MAX-phase Ti2AlN, +3.38% shear deformation between [0001] and [11-20] by r2SCAN meta-GGA → nearest-neighbor distance averaged over all atoms 2.239 Å, shortest N–neighbor distance in the first coordination shell 2.059 Å, longest N–X distance (X = first-shell neighbor) 2.094 Å
GaAl2BN4 (I-4), -3% biaxial strain in the (001) plane, other dimensions held by DFT (PBEsol) → nearest-neighbor distance averaged over all atoms 1.691 Å, shortest B–neighbor distance in the first coordination shell 1.584 Å, longest B–X distance (X = first-shell neighbor) 1.584 Å
galena (PbS) (Fm-3m), +1% uniaxial strain along [110], other dimensions held by HSE06 hybrid DFT → nearest-neighbor distance averaged over all atoms 2.984 Å, shortest S–neighbor distance in the first coordination shell 2.984 Å, longest S–X distance (X = first-shell neighbor) 2.999 Å
Al3B2P3Sb2 (R3m), in the unit cell of Al3B2P3As2 by r2SCAN meta-GGA → nearest-neighbor distance averaged over all atoms 2.170 Å
ordered GaP0.25As0.75 (I-42m), in the unit cell of Al4PAs3 by r2SCAN meta-GGA → nearest-neighbor distance averaged over all atoms 2.408 Å, average of the 4 shortest interatomic distances from the Ga site 2.436 Å
dititanium carbide (Cmcm), in the unit cell of Ti2O by r2SCAN meta-GGA → nearest-neighbor distance averaged over all atoms 2.030 Å, average of the 6 shortest interatomic distances from the C site 2.096 Å
TaNb2Mo5 (I4/mmm), on the lattice of TaW2Mo5 by r2SCAN meta-GGA → nearest-neighbor distance averaged over all atoms 2.746 Å, average of the 8 shortest interatomic distances from the Nb site 2.746 Å
In5P2AsBi2 (R3m), in the unit cell of In5P2AsSb2 by r2SCAN meta-GGA → nearest-neighbor distance averaged over all atoms 2.644 Å, average of the 4 shortest interatomic distances from the Bi site 2.814 Å
ordered Zr0.5Hf0.5Ru (P4/mmm), in the unit cell of ZrTaRu2 by r2SCAN meta-GGA → nearest-neighbor distance averaged over all atoms 2.774 Å, average of the 8 shortest interatomic distances from the Hf site 2.768 Å
ordered MgS0.5Te0.5 (R3m), +4.5% shear deformation between [1-100] and [0001] by r2SCAN meta-GGA → nearest-neighbor distance averaged over all atoms 2.559 Å, shortest Te–neighbor distance in the first coordination shell 2.712 Å, longest Te–X distance (X = first-shell neighbor) 2.789 Å
V2MoRu (Fm-3m), on the lattice of Nb2MoRu by r2SCAN meta-GGA → nearest-neighbor distance averaged over all atoms 2.761 Å, average of the 8 shortest interatomic distances from the V site 2.761 Å
Mg3SnS4 (P4/mmm), +5.4% shear deformation between [100] and [001] by r2SCAN meta-GGA → nearest-neighbor distance averaged over all atoms 2.589 Å, shortest S–neighbor distance in the first coordination shell 2.529 Å, longest S–X distance (X = first-shell neighbor) 2.817 Å
LiLu2RuO6 (P21/c), in the unit cell of LiLa2RuO6 by HSE06 hybrid DFT → nearest-neighbor distance averaged over all atoms 2.038 Å, average of the 8 shortest interatomic distances from the Lu site 2.481 Å
GeCu2O4 (Fddd), (110) biaxial strain, ε_∥ = +2%, ε_⊥ = 0 by HSE06 hybrid DFT → nearest-neighbor distance averaged over all atoms 1.824 Å, shortest Cu–neighbor distance in the first coordination shell 1.942 Å, longest Cu–X distance (X = first-shell neighbor) 1.968 Å
ordered ZnSe0.6S0.2Te0.2 (Cm), (001) biaxial strain, ε_∥ = +2%, ε_⊥ = 0 by r2SCAN meta-GGA → nearest-neighbor distance averaged over all atoms 2.456 Å, shortest S–neighbor distance in the first coordination shell 2.375 Å, longest S–X distance (X = first-shell neighbor) 2.424 Å
TiAuAl (F-43m), in the unit cell of ZrAuAl by r2SCAN meta-GGA → nearest-neighbor distance averaged over all atoms 2.724 Å, average of the 4 shortest interatomic distances from the Ti site 2.724 Å
Ga3B2NAs4 (R3m), in the unit cell of Ga3B2NP4 by r2SCAN meta-GGA → nearest-neighbor distance averaged over all atoms 2.027 Å
MgZnCd2Te4 (Cm), +3% biaxial strain in the (010) plane, other dimensions held by r2SCAN meta-GGA → nearest-neighbor distance averaged over all atoms 2.792 Å, shortest Cd–neighbor distance in the first coordination shell 2.862 Å, longest Cd–X distance (X = first-shell neighbor) 2.929 Å
In4NAs3 (Pmm2), in the unit cell of In4NP3 by r2SCAN meta-GGA → nearest-neighbor distance averaged over all atoms 2.357 Å, average of the 4 shortest interatomic distances from the As site 2.559 Å
Mg3CdHg2Se6 (C2/m), on the lattice of Mg3CdHg2S6 by DFT (PBEsol) → nearest-neighbor distance averaged over all atoms 2.402 Å, average of the 4 shortest interatomic distances from the Se site 2.518 Å
ordered Sn0.6Si0.3Ge0.1 (R3m), +1% strain along the [11-20] axis, no transverse cell relaxation by r2SCAN meta-GGA → nearest-neighbor distance averaged over all atoms 2.596 Å, shortest Sn–neighbor distance in the first coordination shell 2.598 Å, longest Sn–X distance (X = first-shell neighbor) 2.851 Å
CoRh2Pt (I-4m2), on the lattice of RuRh2Pt by r2SCAN meta-GGA → nearest-neighbor distance averaged over all atoms 2.698 Å, average of the 12 shortest interatomic distances from the Co site 2.707 Å
copper antimony diselenide (Pnma), in the unit cell of CuSbS2 by r2SCAN meta-GGA → nearest-neighbor distance averaged over all atoms 2.389 Å, d_avg (Se site to first-shell neighbours) 2.380 Å
TiSi2C3 (P3m1), (10-10) biaxial strain, ε_∥ = +1%, ε_⊥ = 0 by r2SCAN meta-GGA → nearest-neighbor distance averaged over all atoms 1.922 Å, shortest Ti–neighbor distance in the first coordination shell 1.994 Å, longest Ti–X distance (X = first-shell neighbor) 2.104 Å
Mg2NaInSe4 (Cm), on the lattice of Mg2AgInSe4 by HSE06 hybrid DFT → nearest-neighbor distance averaged over all atoms 2.564 Å, average of the 4 shortest interatomic distances from the Na site 2.718 Å
LiAlTe2O8 (C2/m), in the unit cell of LiAlSe2O8 by r2SCAN meta-GGA → nearest-neighbor distance averaged over all atoms 1.820 Å, average of the 4 shortest interatomic distances from the Te site 1.812 Å
Ag3CuIn2 (Pm), +2.25% shear deformation between [001] and [010] by r2SCAN meta-GGA → nearest-neighbor distance averaged over all atoms 2.837 Å, shortest Ag–neighbor distance in the first coordination shell 2.813 Å, longest Ag–X distance (X = first-shell neighbor) 3.112 Å
wurtzite magnesium selenide, (10-10) biaxial strain, ε_∥ = -4.5%, ε_⊥ = 0 by HSE06 hybrid DFT → nearest-neighbor distance averaged over all atoms 2.499 Å, shortest Mg–neighbor distance in the first coordination shell 2.499 Å, longest Mg–X distance (X = first-shell neighbor) 2.509 Å
BaPtInSn2 (Imm2), +1.6% biaxial strain in the (001) plane, other dimensions held by r2SCAN meta-GGA → nearest-neighbor distance averaged over all atoms 2.875 Å, shortest In–neighbor distance in the first coordination shell 2.745 Å, longest In–X distance (X = first-shell neighbor) 2.745 Å
ordered In0.8Ga0.2P0.4Sb0.6 (R3m), in the unit cell of In4GaAs2Sb3 by r2SCAN meta-GGA → nearest-neighbor distance averaged over all atoms 2.671 Å, average of the 4 shortest interatomic distances from the P site 2.659 Å
ordered Sr2Al0.5Ga1.5O5 (Fmm2), in the unit cell of Ca4AlGa3O10 by r2SCAN meta-GGA → nearest-neighbor distance averaged over all atoms 1.927 Å, average of the 7 shortest interatomic distances from the Sr site 2.458 Å
Ti2RhPtGa2 (P-6m2), (0001) biaxial strain, ε_∥ = +2.4%, ε_⊥ = 0 by r2SCAN meta-GGA → nearest-neighbor distance averaged over all atoms 2.595 Å, shortest Ti–neighbor distance in the first coordination shell 2.597 Å, longest Ti–X distance (X = first-shell neighbor) 2.934 Å